First-principles data

Q: What does r²SCANh give for HfSnO4 (space group I41/amd)?
A: The theoretical bandgap is 4.0 eV.

Q: What does HISS give for monoclinic Sc2CuAgSe4 (space group Cm, no. 8) (at p = 6 GPa)?
A: The theoretical bandgap is 1.9 eV.

Q: What does r²SCANh give for Mg2Zn2S3Te (space group P3m1)?
A: The theoretical bandgap is 1.2 eV.

Task: estimate the r²SCANh result for cubic Ba4Zr3PbO12 (space group Im-3m, no. 229).
Answer: theoretical bandgap 3.8 eV

Q: What does PBEsol give for Mn5Ga (space group Cmmm)?
A: The theoretical bandgap is 0.0 eV.

Q: What does PBEsol+DMFT give for tetragonal CaAuNiGe2 (space group I-4m2, no. 119)?
A: The theoretical bandgap is 0.0 eV.

Q: What does HSE06 give for As2SiO5 (space group Cmc21) (remark: doubtful: this method may have relaxed the cell to another structure than the given one)?
A: The theoretical bandgap is 4.8 eV.

Task: estimate the HSE06 result for cubic Fr2TlInI6 (space group Fm-3m, no. 225) (at the lattice parameters of Fr2TlInBr6).
Answer: theoretical bandgap 0.8 eV